Computed values

Within PBE+D3(BJ), a sheet of Y2Te2Se (two layers, turned 180°, Te over Te) is found to have a unit cell dimension a of 4.196 Å, an average distance from each atom to its closest neighbor of 2.959 Å, a vertical height h between the lowest and highest atoms of 17.60 Å and an interlayer separation d (center to center) of 10.66 Å.
A sheet of WS2 (two layers, turned 180°, S over a hollow) was studied in optB88-vdW, where its interlayer binding energy of the bilayer equals 0.391 J/m².